tetragonal In₃Ir (P4₂/mnm) by r²SCAN -> formation enthalpy -0.3 eV per atom
Sr2Rh3PdGe4 (P-4m2) by r²SCAN -> formation enthalpy -0.7 eV per atom
orthorhombic AlIn₅Zr₆ (Immm) by r²SCAN -> formation enthalpy -0.4 eV per atom
orthorhombic CuPtPd₂ (Cmmm) by r²SCAN -> formation enthalpy -0.1 eV per atom
tetragonal ZnCuBr₄ (I-4) by r2SCAN+rVV10 -> formation enthalpy -0.7 eV per atom
K2IF7 (C2/c) by r²SCAN -> formation enthalpy -2.2 eV per atom
tetragonal BiCeCa (I4/mmm) by r2SCAN+rVV10 -> formation enthalpy -0.9 eV per atom
tetragonal Ni₃CuK₄F₁₂ (I4/mmm) by r2SCAN+U -> formation enthalpy -2.6 eV per atom